{"compound": "ordered Hf0.5Zr0.5Cl3", "space_group": "P-31m, No. 162", "method": "r2SCAN+D4", "density [g/cm³]": 3.72, "energy above competing phases [meV/atom]": 41}
{"compound": "wurtzite-stannite Cu2ZnGeS4", "space_group": "Pmn21", "method": "r2SCAN+rVV10", "magnetic moment [μB per atom]": 0.0}
{"compound": "BaLaCu2Sb2", "space_group": "P-3m1, No. 164", "method": "r²SCAN", "volume [Å³ per atom]": 27}
{"compound": "AgHgSI", "space_group": "Pmma", "method": "HSE", "computed band gap [eV]": 2.4}
{"compound": "Rb7CaLu6F27", "space_group": "Imm2, No. 44", "method": "r²SCAN", "magnetic moment [μB per atom]": 0.0}
{"compound": "AcPd", "space_group": "Cmcm, No. 63", "method": "r²SCAN", "volume [Å³ per atom]": 28}
{"compound": "AgBiSe2", "space_group": "Fdd2, No. 43", "method": "r2SCAN+D4", "formation energy [eV per atom]": -0.3, "experiment": "AgBiSe2 (P-3m1): formation enthalpy -94.1 kJ/mol (298 K, EMF)"}
{"compound": "WSBr4", "space_group": "I4, No. 79", "method": "HSE", "computed least direct gap [eV]": 2.29}